Calculated properties

AlHMe2 adsorbed on Si(100)-(2×1), with one OH and one H on each dimer, and every OH on the same side of the row, coverage 0.85 per nm², intact by r2SCAN+rVV10 (remark: not checked against measurements; counts from the monomer, though the vapour can be largely dimers) -> adsorption energy (negative if bound) -1.45 eV
4H-SiC in P63mc, O on C's site next to O on C's site, 4H polytype, charge +1, spin 1/2, on the hexagonal site of C and the hexagonal site of C, about C1 symmetry, nucleus: Si with 3 C at 1.87 to 1.88 Å, with the most spin by DFT-HSE06 (remark: this charge is never the stable one; the isotropic part lacks core polarization) -> principal ²⁹Si hyperfine value (smallest in size) -289 MHz, principal ²⁹Si hyperfine value (middle in size) -293 MHz, principal ²⁹Si hyperfine value (largest in size) -436 MHz